Calculated properties

Crystal & System & Theory & Remark & Result \\
\hline
TiN(001)/amorphous HfO$_2$/TiN(001) with an excess of 5.2 O atoms nm⁻² & Ti atom (bonded to 5 O at 1.77 to 2.49 Å and 1 N at 2.23 Å; bonded to the added O; 2.0 Å into the amorphous HfO2 from the electrode's outer plane) at interstitial O (1.5 Å into the amorphous HfO2 from the electrode's outer plane) in a stack & r²SCAN ΔSCF & atoms' shifts narrowly missed their lab check; one small model of the interface; the stack has a lower, rebuilt form; includes a wider rearrangement of the stack; atoms move off their sites; a final state screened by an electron from the metal, up to 1 eV under the poorly screened one & core-level Ti 2p3/2 binding energy (from the Fermi level, calibrated to one measured line) 456.79 eV; core-level Ti 2p binding-energy shift (relative to the mean line inside the electrode without the defect) 1.74 eV \\
pristine TiN(100) & surface Ti atom (bonded to 5 N, and to O of the adsorbate; 0.5 Å above the adsorbate-free surface's top heavy atom) beside reacted N2O (split into N2 (on Ti) and O (on Ti)), coverage 0.86 per nm² & RPBE ΔSCF on r²SCAN+rVV10 geometries & its lab check passed, but had no case like this; its calibration, in a metal, may not carry over; other products may be lower & core-level Ti 2p3/2 binding energy (from the Fermi level, calibrated to one measured line) 455.03 eV \\
bare r-TiO$_2$(110) (rutile phase) & surface Ti atom (bonded to 5 O, and to N of the adsorbate; 1.0 Å below the adsorbate-free surface's top heavy atom) beside the adsorbed product of the step Hf(NMe2)4 → Hf(NMe2)3* + NMe2*, coverage 0.87 per nm² & PBEsol ΔSCF on r²SCAN+rVV10 geometries & its lab check passed, but had no case like this; its calibration, in a metal, may not carry over; the product may have lower forms; less sure, as electrons probably drifted into a level that the hole pulls down; less sure for a transition metal in a compound & core-level Ti 2p3/2 binding energy (from the vacuum level of the adsorbate-free surface, calibrated to one measured line) 463.00 eV \\
clean (001)-oriented C54 TiSi$_2$ surface & surface Ti atom (bonded to 8 Si, and to Cl of the adsorbate; 0.1 Å above the adsorbate-free surface's top heavy atom; one of 2 alike) beside reacted SiH2Cl2 (split into SiH2 (on Si and Ti) and 2 × Cl (on Ti)), coverage 0.64 per nm² & RPBE ΔSCF on r²SCAN+rVV10 geometries & its lab check passed, but had no case like this; the thin slab distorts; the surface is metastable, as it has a lower form; its calibration, in a metal, may not carry over; other products may be lower & core-level Ti 2p3/2 binding energy (from the Fermi level, calibrated to one measured line) 454.21 eV \\